Computed values

Crystal, Space group, Method, Vzz(Sr) [×10²¹ V/m²], Asymmetry parameter of the electric field gradient at Sr, Magnitude of e²qQ/h at the Sr site [MHz], Highest ν_NQR(Sr) [MHz], Vzz(Ag) [×10²¹ V/m²], Asymmetry parameter of the electric field gradient at Ag
Ag6Ca8Sr, R-3, r2SCAN, 4.60, 0.00, 33.9, 5.65, 2.89, 0.38